First-principles data

N/Ru(0001) with 7.9 N atoms nm⁻² adsorbed on the originally clean surface, reaction N(g) → N(surface), surface area of 0.76 nm² per cell by r2SCAN+rVV10 (remark: this method missed its lab check) -> mean reaction energy (from zero up to this coverage) -5.58 eV
Cl/Si0.5Ge0.5(100)-(2×1) (one Cl per dimer atom) + 19.6 O(ads) per nm², reaction O(g) → O(surface), surface area of 1.23 nm² per cell by r2SCAN+rVV10 (remark: this method missed its lab check on metals; a rebuilt layer, which a real surface needn't reach; one random arrangement of the alloy) -> mean reaction energy (from zero up to this coverage) -6.76 eV
initially bare bixbyite In2O3(111), after replacing 5.1 O per nm² by 2 Cl each, reaction O(surface) + Cl2(g) → 2 Cl(surface) + 1/2 O2(g), 1.78 nm² cell by HSE06//r2SCAN+rVV10 (remark: not checked against measurements; a rebuilt layer, which a real surface needn't reach) -> mean reaction energy (from zero up to this coverage) -0.99 eV
Ge(111) with one H on every top Ge atom after H→I exchange of 4.8 per nm², reaction H(surface) + HI(g) → I(surface) + H2(g), surface area of 1.25 nm² per cell by (RPA+rSE)@PBEsol//r2SCAN+rVV10 (remark: r2SCAN+rVV10 missed its lab check on metals) -> mean reaction energy (from zero up to this coverage) -1.02 eV